Computed values

Calculations on Ba$_2$NiMoO$_6$ (Fm$\bar{3}$m, No. 225) (temperature: 300, grain: 50) with Boltzmann equation in PET-OMat, on a structure that the potential relaxed and DFT didn't yield a MLIP-BTE fraction of phonon thermal conductivity arising from intermode tunneling at 300 K of 5.08 %, a fractional four-phonon scattering rate Γ$_4$/Γ$_{tot}$ of heat-carrying phonons at 300 K from the Boltzmann transport equation (BTE) using an ML interatomic potential of 8.3 %, a Λ at κ$_{cum}$/κ$_L$ = 0.5 (MLP-based phonon BTE, 300 K) of 22.4 nm, a MLIP lattice thermal conductivity in the a direction at 300 K from the phonon BTE of 5.63 W m-1 K-1, a b-axis lattice thermal conductivity at 300 K (machine-learned interatomic potential, phonon BTE) of 5.63 W m-1 K-1 and a lattice thermal conductivity along the c axis at 300 K (BTE, MLIP) of 5.63 W m-1 K-1.

With r²SCAN+rVV10, we obtain for CaYbCdSb2 (Cmc21) an average volume per atom of 29 Å3/atom.

Calculations on Pr23Ru7Tl4 (P63mc) with DFT (r2SCAN) yield a density of 7.95 g/cm³, a ΔE vs. competing phases of 13 meV per atom and a total DOS at the Fermi energy of 0.91 per eV per atom.

Calculations on SiPF7 (P213) with DFT (r2SCAN) yield a density of 2.23 g/cm³, a ΔE vs. competing phases of 17 meV per atom and an E$_{coh}$ per atom of 4.56 eV/atom.